Simulation summary

[DFT-HSE06] Al2CaZn2, slab model of the (100) surface, t ≈ 8 Å, outermost Al atoms replaced with Si (remark: doubtful): workfunction = 3.95 eV
[DFT-PBEsol] orthorhombic CoPtW (space group Imm2, No. 44): formation enthalpy = -0.18 eV atom⁻¹
[DFT-r2SCAN] rhombohedral K2O6SnTe (space group R3, No. 146): unit-cell edge length a = 5.428 angstrom, c lattice constant = 18.22 angstrom
[v2-sregTM] MgHf4N5 (space group I4/m): density of states N(E) averaged over approximately EF ± 0.2 eV = 0.209 states/eV per atom
[DFT-PBEsol] trirutile NiO6Ta2 (001) surface, 18.0 Å thick layer: γ_surf = 2.46 J/m2
[DFT-PBEsol] orthorhombic RuSiU (space group Pnma, No. 62), substitutional La impurity at the U site, 1-in-8 replacement (remark: doubtful: the cells may be in different spin or electronic states, so their differences needn't come from the stated change): density of states N(E) averaged over approximately EF ± 0.4 eV = 1.348 states/eV per atom
[DFT-HSE06] triclinic O2Si (space group P1, No. 1), substitutional C impurity at the O site (site 3 of 8), 1-in-32 replacement (remark: doubtful: it includes the strain energy of another functional's geometry): substitution energy E_sub = 8.01 eV
[DFT-r2SCAN] InAl2NAs2 (space group P3m1), (11-20) surface, 3.9 Å film: valence band maximum below the vacuum level = 5.47 eV
[MACE-MPA-0 (machine-learned potential)] monoclinic Fe4GaZn (space group C2/m, No. 12): average volume per atom = 12.6 Å^3/atom
[DFT (LDA)] trigonal ordered LaPtSb0.5P0.5 (space group P3m1, No. 156), neutral Sb-site vacancy, 24 atoms per supercell: density of states N(E) averaged over approximately EF ± 0.4 eV = 0.491 states/eV per atom
[DD-r²SCANH] triclinic AsCaSe3 (space group P1, No. 1), substitutional Si impurity at the As site (site 1 of 2), 1-in-6 replacement: calculated E_gap (HOMO-LUMO) = 1.318 eV, cell spin magnetic moment = 1 μ_B, largest local spin magnetic moment μ_spin = 0.215 μ_B
[DFT-PBEsol] Au2Cu13 (space group P-1), (100) surface, 10.7 Å film: γ_surf = 1.83 J/m2
[DFT-HSE06] tetragonal SiTaZr (100) surface (space group P4/nmm, No. 129), 9.5 Å thick layer: workfunction = 4.04 eV
[MACE-MPA-0 (machine-learned potential)] Zr6MnS2 (space group P31m), neutral Mn-on-S antisite, 27-atom cell, from the pure elements: E_form = 2.82 eV
[DFT-r2SCAN] Hf2Ta3Mo3C8 (space group P1), neutral Ta vacancy (site 3 of 3), 32-atom cell, from the pure elements: E_form = 4.12 eV
[rVV10] hexagonal Mo3S6Se2Ta (space group P-6m2, No. 187), substitutional As impurity at the S site (site 3 of 3), 1-in-18 replacement: density of states N(E) averaged over approximately EF ± 0.4 eV = 0.340 states/eV per atom